With HSE06 ΔSCF on r²SCAN+rVV10 geometries, we obtain for a surface Hf atom (bonded to 7 O, and to O of the adsorbate; 3.7 Å below the adsorbate-free surface's top heavy atom) beside reacted HCOOH (split into CHO2 (on Hf) and H (on O)) on amorphous HfO$_2$ with 6.7 OH groups/nm² (coverage 0.84 × 10¹⁴ cm⁻²) (remark: its lab check passed, but had no case like this; one small patch, and a learned potential made the glass; other products may be lower; less sure for a transition metal in a compound) a core-level Hf 4f7/2 binding-energy shift (relative to the substrate's own line) of 0.45 eV.